First-principles data

[SevenNet-l3i5 (machine-learned potential)] Nb4S3Se4Te, two-dimensional (2D) nanosheet (remark: doubtful: the cell and its end members may not have kept one structure): energy of mixing from NbSSe and NbTeSe as such sheets = -13.10 meV/atom